Task: estimate the optB88-vdW//r²SCAN+rVV10 result for an inhibitor layer of methanesulfonic acid (bound by MeSO3H → CH3SO3* + ½ H2) on bare (111) face of copper (1.48 nm² supercell) (remark: r2SCAN+rVV10 missed its lab check on layers' densities and losses).
Answer: saturation coverage (until sites run out or further molecules gain over 0.8 eV less than the first) 5.4 molecules per nm²

Q: What does HSE06-D3(BJ)//r²SCAN+rVV10 give for an inhibitor layer of butyltrihydroxysilane (bound by Si(nBu)(OH)3 + H* → SiC4H11O2* + H2O) on amorphous SiO₂ with 4.1 OH/nm² (1.45 nm² supercell) (remark: r2SCAN+rVV10 missed its lab check on layers' densities and losses; one patch of a glass that a learned potential made; the slab has a lower form)?
A: The saturation coverage (until sites run out or further molecules gain over 0.5 eV less than the first) is 2.8 molecules per nm².

Task: estimate the optB88-vdW//r²SCAN+rVV10 result for an inhibitor layer of (diethylamino)trimethylsilane (bound by SiMe3(NEt2) → SiC7H18N* + ½ H2) on bare W(110) (1.48 nm² cell) (remark: r2SCAN+rVV10 missed its lab check on layers' densities and losses).
Answer: saturation coverage (until sites run out or further molecules gain over 0.9 eV less than the first) 2.0 molecules per nm²

Q: What does rev-vdW-DF2//r²SCAN+rVV10 give for an inhibitor layer of ethanethiol (bound by EtSH + OH* → C2H5S* + H2O) on amorphous Al₂O₃ with 7.2 OH/nm² (1.11 nm² supercell) (remark: r2SCAN+rVV10 missed its lab check on layers' densities and losses; one patch of a glass that a learned potential made; the full layer is unfavourable at 200 °C and 100 Pa; the slab has a lower form)?
A: The saturation coverage (until sites run out or further molecules gain over 0.5 eV less than the first) is 4.5 molecules per nm².